First-principles data

| Crystal | Space group | Case | Functional | Remark | Result |
|---|---|---|---|---|---|
| Ti-Ta-Pt-Al compound Ti3TaPt2Al6 | Imm2, #44 | neutral Al monovacancy (V_Al) (site 2 of 6), 24-atom supercell | HSE06 | doubtful: the average over energy may be far from the value at the Fermi level itself, and can even change the other way | near-Fermi-level density of states (DOS, window half-width ≈ 0.4 eV) 0.473 states/eV per atom |
| platinum dibismuthide (PtBi2) | P-3m1, #164 | Sb incorporated on the Bi sublattice (Sb_Bi), doped with 5.56% antimony | HSE06 | - | near-Fermi-level density of states (DOS, window half-width ≈ 0.4 eV) 0.462 states/eV per atom |
| orthorhombic dicobalt silicide | - | - | HISS | - | near-Fermi-level density of states (DOS, window half-width ≈ 0.4 eV) 0.157 states/eV per atom; electron spin polarization in an energy window around E_F 30.31 %; largest on-site spin moment 1.567 μB |
| Mg-Y-Lu-Co compound Mg3Y2Lu2Co2 | P2/m, #10 | - | r2SCAN | - | near-Fermi-level density of states (DOS, window half-width ≈ 0.4 eV) 0.802 states/eV per atom; ΔE_mix vs. P2/m Mg3Y4Co2 and P2/m Mg3Lu4Co2 9.949 meV/atom |
| C16 Al2Cu | - | Na incorporated on the Al sublattice (Na_Al), doped with 3.12% sodium | PBEsol | doubtful | near-Fermi-level density of states (DOS, window half-width ≈ 0.4 eV) 0.361 states/eV per atom |
| hafnium chromium silicide HfCrSi | Pnma, #62 | vanadium incorporated on the Hf sublattice, 1-in-8 replacement | r2SCAN | - | near-Fermi-level density of states (DOS, window half-width ≈ 0.4 eV) 0.625 states/eV per atom |
| Ti-Cu-Al compound TiCuAl5 | R3m, #160 | vanadium incorporated on the Ti sublattice, 1-in-4 replacement | HSE06 | - | near-Fermi-level density of states (DOS, window half-width ≈ 0.4 eV) 0.468 states/eV per atom |
| calcium silver germanide CaAg2Ge2 | I4/mmm, #139 | neutral Ag monovacancy (V_Ag), 25-atom supercell | mBEEF | - | near-Fermi-level density of states (DOS, window half-width ≈ 0.4 eV) 0.361 states/eV per atom |
| Co5CuAl6 | Cmmm | - | MS1 | - | near-Fermi-level density of states (DOS, window half-width ≈ 0.4 eV) 0.345 states/eV per atom; electron spin polarization in an energy window around E_F 36.85 %; largest on-site spin moment 0.881 μB |
| Cu4AgPd2In3Sn2 | Cm, #8 | - | PBEsol | - | near-Fermi-level density of states (DOS, window half-width ≈ 0.4 eV) 0.372 states/eV per atom |
| Ta2TiSi2C5 | P3m1, #156 | Ge incorporated on the C sublattice (Ge_C) (next to 4 Si), 1-in-15 replacement | PBEsol | - | near-Fermi-level density of states (DOS, window half-width ≈ 0.4 eV) 0.316 states/eV per atom |
| hafnium zirconium niobium sulfide Hf2ZrNbS8 | P3m1, #156 | P incorporated on the S sublattice (P_S) (site 1 of 8), 1-in-24 replacement | rVV10 | - | near-Fermi-level density of states (DOS, window half-width ≈ 0.4 eV) 0.314 states/eV per atom |
| Sc-Rh-Pd-Ga compound Sc4RhPd2Ga | R-3m, #166 | - | optPBE-vdW | - | near-Fermi-level density of states (DOS, window half-width ≈ 0.4 eV) 0.649 states/eV per atom |
| purple plague (AuAl2) | Fm-3m | Zn substituting for Al, 1 in 16 | PBEsol+D3 | - | near-Fermi-level density of states (DOS, window half-width ≈ 0.4 eV) 0.300 states/eV per atom |
| strontium palladium arsenide Sr2Pd4As3 | C2, #5 | - | SG4 | - | near-Fermi-level density of states (DOS, window half-width ≈ 0.4 eV) 0.435 states/eV per atom |
| Ti-Ta-Ag-Al compound Ti2TaAg3Al6 | I4mm, #107 | - | r2SCAN+rVV10 | - | near-Fermi-level density of states (DOS, window half-width ≈ 0.4 eV) 0.578 states/eV per atom |